With r2SCAN, we obtain for Au2SnSb in P4/mmm a resistivity–mean free path product along the worst axis of 8.33 ×10⁻¹⁶ Ω m².

Calculations on La3Cu2Au in P-3m1 with r2SCAN yield a resistivity–mean free path product along the worst axis of 12.0 ×10⁻¹⁶ Ω m².

Calculations on Ga5Al2 in C2/c with r2SCAN yield a resistivity–mean free path product along the worst axis of 10.6 ×10⁻¹⁶ Ω m².

With r2SCAN, we obtain for TiPt6Sb in P4/mmm a resistivity–mean free path product along the worst axis of 22.2 ×10⁻¹⁶ Ω m².

With r²SCAN+rVV10, we obtain for AlSbSe4 in C2/m a resistivity–mean free path product along the worst axis of 71.0 ×10⁻¹⁶ Ω m².

Calculations on Pd7S4 in P21212 with r2SCAN yield a resistivity–mean free path product along the worst axis of 37.0 ×10⁻¹⁶ Ω m².

With r2SCAN, we obtain for LaY5In6 in Immm a resistivity–mean free path product along the worst axis of 28.9 ×10⁻¹⁶ Ω m².

With r2SCAN, we obtain for V2MoPt8 in C2/m a resistivity–mean free path product along the worst axis of 39.6 ×10⁻¹⁶ Ω m².

With r2SCAN, we obtain for ZnGaAl in I4mm a resistivity–mean free path product along the worst axis of 6.37 ×10⁻¹⁶ Ω m².

Calculations on NiCu3 in P63/mmc with r2SCAN yield a resistivity–mean free path product along the worst axis of 8.78 ×10⁻¹⁶ Ω m².

With r2SCAN, we obtain for Sc6PTe3Se2 in C2/m a resistivity–mean free path product along the worst axis of 65.4 ×10⁻¹⁶ Ω m².

With r2SCAN, we obtain for MgGaSn2 in P4/mmm a resistivity–mean free path product along the worst axis of 11.2 ×10⁻¹⁶ Ω m².

Calculations on PaCoP in P-3m1 with r2SCAN yield a resistivity–mean free path product along the worst axis of 34.6 ×10⁻¹⁶ Ω m².

With r2SCAN, we obtain for Nb8Al in Fmmm a resistivity–mean free path product along the worst axis of 15.4 ×10⁻¹⁶ Ω m².

Calculations on Ca3Au4Zn2Sn2 in P-3m1 with r2SCAN yield a resistivity–mean free path product along the worst axis of 27.0 ×10⁻¹⁶ Ω m².

With r2SCAN, we obtain for LaNiZn in C2/m a resistivity–mean free path product along the worst axis of 22.0 ×10⁻¹⁶ Ω m².

With r2SCAN, we obtain for Rh3As2 in P-4m2 a resistivity–mean free path product along the worst axis of 16.3 ×10⁻¹⁶ Ω m².

Calculations on Ca2ZrIr4Ga3 in P-4m2 with r2SCAN yield a resistivity–mean free path product along the worst axis of 30.8 ×10⁻¹⁶ Ω m².

With r2SCAN, we obtain for Cr3Fe3SiAs2 in P-62m a resistivity–mean free path product along the worst axis of 32.7 ×10⁻¹⁶ Ω m².

Calculations on TiNbPdCu in P4mm with r2SCAN yield a resistivity–mean free path product along the worst axis of 17.9 ×10⁻¹⁶ Ω m².

Calculations on Mg2Pd2Bi in P4/mbm with r2SCAN yield a resistivity–mean free path product along the worst axis of 16.5 ×10⁻¹⁶ Ω m².

Calculations on CaSc2Pt2 in I4/mmm with r2SCAN yield a resistivity–mean free path product along the worst axis of 19.6 ×10⁻¹⁶ Ω m².

With r2SCAN, we obtain for PrCo2Ga in P2/m a resistivity–mean free path product along the worst axis of 29.0 ×10⁻¹⁶ Ω m² and a transport spin polarisation of 36 %.

With r2SCAN, we obtain for TiZn2Al in P4/mmm a resistivity–mean free path product along the worst axis of 18.1 ×10⁻¹⁶ Ω m².

With r2SCAN, we obtain for Ba3Ga5 in Cmcm a resistivity–mean free path product along the worst axis of 56.0 ×10⁻¹⁶ Ω m².

Calculations on SrAgIn in Pnma with r2SCAN yield a resistivity–mean free path product along the worst axis of 38.5 ×10⁻¹⁶ Ω m².

With r2SCAN, we obtain for GdCoAl4Si2 in P4/mmm a resistivity–mean free path product along the worst axis of 32.3 ×10⁻¹⁶ Ω m².

Calculations on Mg2NbPd8 in C2/m with r2SCAN yield a resistivity–mean free path product along the worst axis of 23.0 ×10⁻¹⁶ Ω m².

Calculations on Ca2LaCo4Ga2 in C2/m with r2SCAN yield a resistivity–mean free path product along the worst axis of 44.0 ×10⁻¹⁶ Ω m² and a transport spin polarisation of 63 %.

Calculations on Pt3In2Ga2 in C2/m with r2SCAN yield a resistivity–mean free path product along the worst axis of 23.4 ×10⁻¹⁶ Ω m².

Calculations on IrPt2Au in R-3m with r2SCAN yield a resistivity–mean free path product along the worst axis of 12.1 ×10⁻¹⁶ Ω m².

With r2SCAN, we obtain for Y2CoZn3 in Cm a resistivity–mean free path product along the worst axis of 38.7 ×10⁻¹⁶ Ω m².